First-principles data

* In3Se4 (space group R-3m), at 3 GPa: r2SCAN density of states within about 0.2 eV of the Fermi energy 0.151 states/eV per atom